Calculated properties

Task: estimate the DFT-LDA result for single-layer NbOI2 with the NbOI2 structure (uniaxially strained by +4% along the M–O chains, halogen-bridged direction fixed, relaxation started from a polar structure) (remark: the same calculation in r2SCAN+rVV10 missed its lab check).
Answer: polar displacement of the metals along the metal-oxygen chain axis 0.188 Å